First-principles data

Formula	Space group	Method	Wavenumber of the lowest-lying optical phonon at the Brillouin zone centre (negative if imaginary) [1/cm]
SrMg2Pt	Cmcm	PBEsol	54.30
TaZnAl2	P4/mmm, #123	SevenNet-l3i5 (machine-learned potential)	112.3
YSc2AlC	P4/mmm	vdW-DF2	125.1
IrCu4Ag4	I4/mmm, #139	PBEsol	75.23